According to DFT (LDA), AsCd4P2Rb (R-3m, rhombohedral) ((0001) biaxial strain, ε = +1%) has a strain energy per atom of 1.482 meV/atom and a mean in-plane stress σ_∥ (positive = tensile) of 1.075 GPa.
At the DFT-PBEsol level, LiRbTe (P4/nmm, tetragonal) shows a stiffness matrix element C33 of 29.67 GPa, a stiffness matrix element C44 of 8.75 GPa, a Poisson's ratio ν_H in the Hill approximation of 0.258, an aggregate compressional wave velocity V_P of 2.995 km s⁻¹, a shear sound speed (polycrystalline) of 1.710 km s⁻¹ and a Debye temperature Θ_D from the average sound velocity of 179.4 K.
According to DFT-r2SCAN, NaK2P (Fm-3m) (remark: doubtful) has a hole conductivity effective mass (directional harmonic mean) of 2.960 m_0.
At the DFT-PBEsol level, AuCs3I2 (I4/mmm, tetragonal) shows an E_form of -1.2 eV atom⁻¹.
At the DFT-r2SCAN level, Ni2PtAg3Bi6 (R-3) (-0.5% biaxial strain in the (0001) plane) (remark: without LO-TO splitting) shows a top zone-centre optical mode of 161 cm^-1.
According to DFT-HSE06, PdSi2 (I4/mcm, tetragonal) has a bulk modulus K of 149 GPa.
According to EV93, CdHgZn2Te4 (R3m) has a calculated band gap of 0.7 eV.
According to DFT (LDA), Cr4NbTa (F-43m, cubic) has a mean atomic volume of 13 Å^3/atom.
At the DFT-PBEsol level, CaCu2Sn (R-3m) shows a mean atomic volume of 20 Å^3/atom.
At the LMBJ level, CsH2NaPd (I4mm, tetragonal) ((001) biaxial strain, ε = +0.75%) shows a calculated band gap of 1.1 eV.
At the PET-OMAD-S (machine-learned potential) level, BiCs2S3SeY (Pm, monoclinic) shows a mean atomic volume of 30 Å^3/atom.
According to PET-OMat-S (machine-learned potential), Cs6Au2IBr3 (C2) has a shear sound speed (polycrystalline) of 1.055 km s⁻¹ and a Debye temperature Θ_D from the average sound velocity of 93.35 K.